First-principles data

When a (11-5) slab of Sb1 Se2 (space group C2/m, monoclinic) is calculated with r²SCAN+rVV10, the specific surface energy is 0.36 J/m^2.